Calculated properties

trigonal HgZn3S3Te [P3m1, No. 156] by EV93 -> conduction-band effective mass 0.15 m_0
LaBiIn2O6 [Pmn21] by r²SCAN-L -> conduction-band effective mass 0.99 m_0
monoclinic Rb3LuSc2Po6 [C2/m, No. 12] by HLE17 (remark: doubtful) -> conduction-band effective mass 0.98 m_0
orthorhombic K3F2Br [Immm, No. 71] by r²SCAN -> conduction-band effective mass 0.48 m_0
2H-SnS2 [P-3m1], sheet, 3 layers by r²SCAN+rVV10 -> conduction-band effective mass 0.38 m_0
monoclinic InAlTe3 [P2_1/c, No. 14] by r²SCAN+D4 -> conduction-band effective mass 0.54 m_0
monoclinic PdSeO3 [C2/m, No. 12], 2D form, 1 layer thick by r²SCAN+rVV10 -> conduction-band effective mass 0.81 m_0
As2Se3 [P-3m1] by LDA (VWN) -> conduction-band effective mass 0.12 m_0 [experiment: As2Se3 (phase not stated): electron mass = 0.36 m_e]
rhombohedral AlPSe3 [R3, No. 146], 2D form, 1 layer thick by vdW-DF3-opt2 -> conduction-band effective mass 0.21 m_0
rhombohedral CdCl2 [R-3m, No. 166], 2D form, 1 layer thick by rev-vdW-DF2 -> conduction-band effective mass 0.46 m_0
monoclinic ZrPt2S6 [C2/m, No. 12] by r²SCAN+D3(BJ) -> conduction-band effective mass 0.94 m_0
monoclinic Cu2ZrS3 [C2/m, No. 12] by r²SCAN+D3(BJ)-ATM -> conduction-band effective mass 0.81 m_0
rhombohedral MgHgZn2S4 [R3m, No. 160] by PBEsol -> conduction-band effective mass 0.14 m_0
trigonal PbSn2Se2Te [P3m1, No. 156] by PBEsol -> conduction-band effective mass 0.17 m_0
triclinic K4In4As3P [P1, No. 1] by BEEF-vdW -> conduction-band effective mass 0.18 m_0
rhombohedral YSbO3 [R3m, No. 160] by mBJ -> conduction-band effective mass 0.82 m_0
tetragonal BSb [P4_2/mnm, No. 136] by LDA -> conduction-band effective mass 0.35 m_0
rhombohedral Mn3PtS8 [R-3m, No. 166] by HISS -> conduction-band effective mass 0.44 m_0
NdBr3 [Cmcm], sheet, 2 layers by rVV10 (remark: doubtful) -> conduction-band effective mass 3.10 m_0
tetragonal Zr2N2O [I4/mmm, No. 139] by LDA (remark: doubtful) -> conduction-band effective mass 0.32 m_0
Cu3AgZn2Si2S8 [C2] by r²SCAN -> conduction-band effective mass 0.24 m_0
monoclinic In2Al3GaTe5Se [Cm, No. 8] by r²SCAN+D3(BJ) -> conduction-band effective mass 0.27 m_0
monoclinic SnGeSTe [Pm, No. 6] by HSE06 -> conduction-band effective mass 0.30 m_0
zinc blende BePo by PBEsol -> conduction-band effective mass 0.34 m_0